crystal	space group	system	functional	formation energy from the elements [eV per atom]
Mo3WS4Se4	#160	freestanding sheet, 1 monolayer	PBE+D3(BJ)	-0.72